Computed values

Mg2Cd2STe3 [Pmm2] | PBEsol | hole effective mass (harmonic mean over directions): 0.537 m_e | modulus of rigidity (Hill average): 13.71 GPa | isotropic Young's modulus in the Voigt–Reuss–Hill (VRH) scheme: 37.12 GPa | isotropic Poisson ratio (VRH): 0.354 | isotropic aggregate VP: 3.621 km/s
In2AlAs2Sb [Imm2] | r²SCAN | hole effective mass (harmonic mean over directions): 0.090 m_e
barium tetrafluorostannate (BaSnF4) [Amm2] | PBEsol+D3 | hole effective mass (harmonic mean over directions): 1.971 m_e | modulus of rigidity (Hill average): 19.42 GPa | isotropic Young's modulus in the Voigt–Reuss–Hill (VRH) scheme: 51.50 GPa | isotropic Poisson ratio (VRH): 0.326 | isotropic aggregate VP: 3.836 km/s
Au4H4SeS3 [Cm] | rVV10 | hole effective mass (harmonic mean over directions): 0.389 m_e | modulus of rigidity (Hill average): 5.25 GPa | isotropic Young's modulus in the Voigt–Reuss–Hill (VRH) scheme: 14.64 GPa | ω_max(Γ) of the simulation cell: 2417 cm⁻¹ | isotropic Poisson ratio (VRH): 0.394
SrTiP2O8 [P-3] | HSE06 (remark: doubtful) | hole effective mass (harmonic mean over directions): 1.851 m_e
BiGaWO6 [P312] | PBEsol | hole effective mass (harmonic mean over directions): 0.561 m_e | modulus of rigidity (Hill average): 61.52 GPa | isotropic Young's modulus in the Voigt–Reuss–Hill (VRH) scheme: 161.6 GPa | elastic stiffness coefficient c11: 268.4 GPa | elastic stiffness coefficient c12: 129.5 GPa
Sr3Ti2SnO9 [P-3m1] | PBEsol (remark: doubtful) | hole effective mass (harmonic mean over directions): 1.089 m_e
Al4As3Sb [Pmm2] | r²SCAN (remark: doubtful) | hole effective mass (harmonic mean over directions): 0.361 m_e
NaLiS [P4/nmm] | PBEsol (remark: doubtful) | hole effective mass (harmonic mean over directions): 0.752 m_e
Mg2ZnC3N6 [C2/m] | r²SCAN | hole effective mass (harmonic mean over directions): 0.998 m_e | ω_max(Γ) of the simulation cell: 2120 cm⁻¹ | mixing enthalpy with respect to R-3m MgCN2 and R-3m ZnCN2: 0.879 meV/atom
Ba4GeS5 [I4] | r²SCAN (remark: doubtful) | hole effective mass (harmonic mean over directions): 1.708 m_e
LaBiIn2O6 [Imm2] | PBEsol (remark: doubtful) | hole effective mass (harmonic mean over directions): 3.229 m_e
La7GaO12 [P1] | r²SCAN | hole effective mass (harmonic mean over directions): 5.570 m_e | modulus of rigidity (Hill average): 40.50 GPa | isotropic Young's modulus in the Voigt–Reuss–Hill (VRH) scheme: 107.5 GPa | ω_max(Γ) of the simulation cell: 583.8 cm⁻¹ | isotropic Poisson ratio (VRH): 0.327 | isotropic aggregate VP: 4.973 km/s
CaAu2F8 [C2/m] | rVV10 (remark: doubtful) | hole effective mass (harmonic mean over directions): 4.431 m_e
Fr2TlInCl6 [Fm-3m] | PBEsol+D3(BJ)-ATM+SOC | hole effective mass (harmonic mean over directions): 0.607 m_e | modulus of rigidity (Hill average): 8.67 GPa | isotropic Young's modulus in the Voigt–Reuss–Hill (VRH) scheme: 23.30 GPa | elastic stiffness coefficient c11: 54.16 GPa | elastic stiffness coefficient c12: 10.37 GPa
BaBiSe3 [C2/m] | r²SCAN | hole effective mass (harmonic mean over directions): 0.301 m_e
Ag4TiTe4 [I-42m] | r²SCAN | hole effective mass (harmonic mean over directions): 0.799 m_e
Na2GeBr2Cl2 [Cmmm] | r²SCAN | hole effective mass (harmonic mean over directions): 1.175 m_e | ω_max(Γ) of the simulation cell: 210.7 cm⁻¹
SrCaCl4 [P4/nmm], 2 + 2 superlattice | LDA (remark: doubtful) | hole effective mass (harmonic mean over directions): 0.970 m_e
ZrPbS3Se [Cmc2_1] | HSE06+D3(BJ) | hole effective mass (harmonic mean over directions): 0.437 m_e
Ca3Nb2O8 [C2/m] | r²SCAN (remark: doubtful) | hole effective mass (harmonic mean over directions): 2.479 m_e
Zr2Sn3S10 [P-3m1] | LDA | hole effective mass (harmonic mean over directions): 0.928 m_e
CaPbTeBr2 [P2/m] | r²SCAN | hole effective mass (harmonic mean over directions): 1.132 m_e
CsNaS [P63/mmc] | PBEsol (remark: doubtful) | hole effective mass (harmonic mean over directions): 0.730 m_e
YTeF [Cmcm] | LDA | hole effective mass (harmonic mean over directions): 0.384 m_e
Al2AsSb [Pmn21] | PBEsol+D3(BJ) | hole effective mass (harmonic mean over directions): 0.334 m_e
Ga2Ge2O7 [C2/m] | PBEsol | hole effective mass (harmonic mean over directions): 1.877 m_e | modulus of rigidity (Hill average): 56.55 GPa | isotropic Young's modulus in the Voigt–Reuss–Hill (VRH) scheme: 151.4 GPa | isotropic Poisson ratio (VRH): 0.338 | isotropic aggregate VP: 6.625 km/s
MgLa2ZrO6 [R3] | PBEsol | hole effective mass (harmonic mean over directions): 1.202 m_e | modulus of rigidity (Hill average): 67.63 GPa | isotropic Young's modulus in the Voigt–Reuss–Hill (VRH) scheme: 168.9 GPa | elastic stiffness coefficient c11: 260.2 GPa | elastic stiffness coefficient c12: 118.9 GPa
K2H2Se [C2/c] | r²SCAN (remark: doubtful: this method may have relaxed the cell to another structure than the given one) | hole effective mass (harmonic mean over directions): 4.333 m_e
BeZnPbTe3 [Cc] | PBEsol | hole effective mass (harmonic mean over directions): 0.494 m_e | modulus of rigidity (Hill average): 11.96 GPa | isotropic Young's modulus in the Voigt–Reuss–Hill (VRH) scheme: 32.15 GPa | isotropic Poisson ratio (VRH): 0.344 | isotropic aggregate VP: 2.820 km/s
TaBiO5 [C2/c] | r2SCAN+D3(BJ) | hole effective mass (harmonic mean over directions): 2.459 m_e
RaSrBr4 [R-3m] | PBEsol | hole effective mass (harmonic mean over directions): 0.983 m_e | modulus of rigidity (Hill average): 9.56 GPa | isotropic Young's modulus in the Voigt–Reuss–Hill (VRH) scheme: 25.82 GPa | elastic stiffness coefficient c11: 39.92 GPa | elastic stiffness coefficient c12: 22.26 GPa